Simulation summary

trigonal Hg15Ni13O28 (P-3, #147) was studied in r2SCAN meta-GGA, where its ρ equals 9.60 g/cm³, its energy relative to the most stable decomposition products equals 27 meV per atom and its cohesive energy of the solid equals 3.36 eV per atom.

orthorhombic NiGa2Nb8Te8 (I222, #23) (double counting: fixed, bands: pbesol, kelvin: 600) was studied in PBEsol+DMFT at 600 K with a fixed double counting, where its magnetic-ion share of the DMFT DOS at the gap edge where that share is smaller (0 if gapless or if a wide band sets the gap) equals 0.00 %.

Within r²SCAN+rVV10, monoclinic Fe2Ni2PdAs4 (P21/m, #11) is found to have an average volume per atom of 14 A^3/atom.

triclinic CaHg3As6O18Br2 (P-1, #2) was studied in r²SCAN+rVV10, where its average volume per atom equals 14 A^3/atom.